r2SCAN run on KB6 (Pm-3m), (211) surface finished: γ_surf = 1.61 J m⁻²
r2SCAN run on ErNi2P2 (I4/mmm), (114) surface, no spin finished: γ_surf = 1.33 J m⁻²
r2SCAN+rVV10 run on sodium tin selenide (NaSn3Se4) (Cmmm, #65), (201) surface finished: γ_surf = 0.31 J m⁻²
r2SCAN+rVV10 run on stannite Cu2CdSnTe4(001) surface finished: γ_surf = 0.41 J m⁻²
r2SCAN run on indium vanadium oxide (In3VO7) (Cmcm, #63), (101) surface (remark: may be polar) finished: γ_surf = 1.08 J m⁻²
r2SCAN run on molybdenum boride (Mo3B) (Cmcm, #63), (010) surface finished: γ_surf = 2.92 J m⁻²
r2SCAN run on glaserite-type Rb3NaRu2O8(01-11) surface finished: γ_surf = 0.30 J m⁻²
r2SCAN run on Mn-Fe compound Mn3Fe13 (Amm2, #38), (010) surface finished: γ_surf = 2.25 J m⁻²
r2SCAN run on titanium gallium carbide (Ti4GaC3) (P63/mmc, #194), (0001) surface finished: γ_surf = 2.26 J m⁻²
r2SCAN run on eta-AuSn4 (Ccce), (010) surface finished: γ_surf = 0.42 J m⁻²
r2SCAN run on Cu2CdSiSe4(110) surface (Pmn21, #31) finished: γ_surf = 0.25 J m⁻²
r2SCAN run on KVTeO6(10-13) surface (P-31c, #163) (remark: may be polar) finished: γ_surf = 0.48 J m⁻²